Task: estimate the HSE result for NaSnAlF6 (P1).
Answer: calculated energy gap 5.69 eV

Task: estimate the HSE06+D3(BJ) result for Zr3S4Te2 (P3m1).
Answer: calculated energy gap 0.00 eV

Q: What does HSE give for Zn3IrAu2 (P4/mmm)?
A: The calculated energy gap is 0.00 eV.

Task: estimate the HSE result for AlPd2Zr (Immm).
Answer: calculated energy gap 0.00 eV
Measurements on AlPd2Zr (Heusler, Fm-3m) find a band gap of 0 eV (a metal, no gap).

Task: estimate the MS-B86bl result for In4BPSb4 (R3m).
Answer: calculated energy gap 0.00 eV

Q: What does r²SCAN give for B3P2N (Cmcm) (remark: doubtful: the gap is so narrow that the bands may be crossed or inverted)?
A: The calculated energy gap is 0.12 eV.

Q: What does LDA give for AgCuSrBa (F-43m) (on the lattice of BaSrPdAg)?
A: The calculated energy gap is 0.00 eV.

Task: estimate the HISS result for Zn3PdPt2Zr3 (P-62m).
Answer: calculated energy gap 0.00 eV

Q: What does evGW@r2SCAN give for Zn3MgSe2Te2 (P3m1) (-3.6% biaxial strain in the (0001) plane)?
A: The calculated energy gap is 2.18 eV.

Task: estimate the HSE result for CsKSe (F-43m) (on the lattice of CsKS).
Answer: calculated energy gap 2.89 eV

Q: What does LDA give for Nb2BP (P6_3/mmc)?
A: The calculated energy gap is 0.00 eV.

Q: What does r2SCAN+D3(BJ)-ATM give for Zn4Mg3O7 (R3m) (+2% biaxial strain in the (0001) plane)?
A: The calculated energy gap is 1.73 eV.

Q: What does HSE give for In3Ag (P4/mmm)?
A: The calculated energy gap is 0.00 eV.

Q: What does GAM give for Co2CsP2 (I4/mmm) (+1.6% uniaxial strain along [001], other dimensions held)?
A: The calculated energy gap is 0.00 eV.

Task: estimate the HSE result for Ra2TeF2 (I4/mmm).
Answer: calculated energy gap 3.31 eV

Q: What does HSE give for WSb2 (I4/mcm)?
A: The calculated energy gap is 0.00 eV.